| formula | case | theory | remark | migration energy Em at ΔV/V0 = -1.5% (hydrostatic) [eV] | migration energy Em at ΔV/V0 = +1.5% (hydrostatic) [eV] | migration energy at +2% biaxial strain in the (001) plane [eV] | Em under [100] uniaxial stress at -1% strain [eV] | Em under [100] uniaxial stress at +1% strain [eV] |
|---|---|---|---|---|---|---|---|---|
| ferroelectric orthorhombic hafnia | migration of the Ar interstitial, path: the lowest for long-range travel along one line, charge 0 | DFT (r2SCAN) | not checked against measurements | 1.532 | 1.529 | 1.746 | 1.478 | 1.611 |